PBE+U run on MoMnO3F2 [Cmcm] finished: largest spin moment on one atom = 4.660 μB